Computed values

Task: estimate the r2SCAN + Boltzmann transport result for YAu2 in I4/mmm (remark: this method missed its lab check).
Answer: ρph along the a axis at 673 K 28.1 micro-ohm cm, c-axis phonon-limited resistivity at 673 K 21.3 micro-ohm cm and ρph,avg at 673 K (average over directions) 25.4 micro-ohm cm

Q: What does r2SCAN ΔSCF on r2SCAN+rVV10 geometries give for a C atom (bonded to 3 H and C) of intact adsorbed acetic acid on clean monoclinic HfO2(-111) slab (coverage 0.76 per nm²) (remark: its lab check passed, but had no case like this; at best metastable, as a reacted form is lower)?
A: The C 1s BE (vs. E_vac of the adsorbate-free surface, one-point calibration to experiment) is 290.08 eV.